Computed values

- rhombohedral Sc₃HfIrPt₃BiSb₃ (21-31) in R3m, rhombohedral: DFT-PBEsol (remark: may be polar) surface energy 1.6 J/m²
- cubic PbTiO₃ (210): DFT-r2SCAN surface energy 0.8 J/m²